Crystal & System & Functional & Remark & Electronic energy of the quartet relative to the sextet [eV] \\
\hline
gaseous W(CO)(N2)⁺ & sextet, cation of: carbonyl(dinitrogen)tungsten & B2GP-PLYP-D3(BJ)//ωB97X-D3(BJ) & - & 0.37 \\
gaseous Mo(Me-amd) & name: (N,N'-dimethylacetamidinato)molybdenum & B2GP-PLYP-D3(BJ)//ωB97X-D3(BJ) & the quartet is spin-contaminated, so the true gap may differ much & 0.38 \\
gaseous MnMe(CO)3⁺ & sextet, cation of: tricarbonyl(methyl)manganese & ωB97M-V//ωB97X-D3(BJ) & a ground state's spin is unsure & 0.42 \\
gaseous Mo(dmae) & name: (2-dimethylaminoethoxo)molybdenum & PBE0-D3(BJ)//ωB97X-D3(BJ) & the quartet is spin-contaminated, so the true gap may differ much & 0.68 \\